DFT results

* clean AlN(11-20), neutral Ca atom on Al's site, 1.07 nm² cell: r2SCAN+rVV10 (remark: includes a rearrangement of the surface; charges from the smooth valence density) Bader charge of the Ca atom (in the top atomic layer) 1.53 e, Bader charge of the Ca atom (in the second atomic layer) 1.45 e, Bader charge of the Ca atom (in the third atomic layer) 1.42 e, Bader charge of the Ca atom (in the fourth atomic layer) 1.41 e